[WC] Sn3In (space group I4/mmm, #139): Fermi-surface average of vF = 12.24 10⁵ m/s
[DFT (PBEsol)] Sc3AgAs2Se2 (space group P-4m2, #115): average volume per atom = 27.0 A^3/atom
[rVV10] Hf2Pt2Se7Te (space group P3m1): second-order elastic constant C44 = 14.35 GPa, polycrystalline Poisson's ratio ν (Hill average) = 0.257
[DFT (PBEsol)] Au2CdSiSe3Te (space group Cm): formation energy per atom = -0.17 eV atom⁻¹
[rev-vdW-DF2] Pb3Sn3C4Ge2 (space group Cm, #8) (remark: doubtful: it includes the strain energy of another functional's geometry): energy of mixing ΔE_mix (reference states: Pb3C2Ge and Sn3C2Ge, both in space group Imm2) = 2.618 meV per atom
[DFT (r2SCAN)] CaPtTe (space group I41md): formation energy per atom = -1.10 eV atom⁻¹
[DFT (PBEsol)] Ru2Nd2GeSi (space group P4mm, #99), under 4 GPa pressure: near-Fermi-level density of states (DOS, window half-width ≈ 0.2 eV) = 2.410 states/eV per atom, spin polarisation of the electronic states near the Fermi level = 70.29 %, largest atomic spin magnetic moment = 3.275 Bohr magnetons
[TASK] Y2ZnIn (space group Fm-3m), +0.5% biaxial strain in the (110) plane: calculated energy gap = 0.00 eV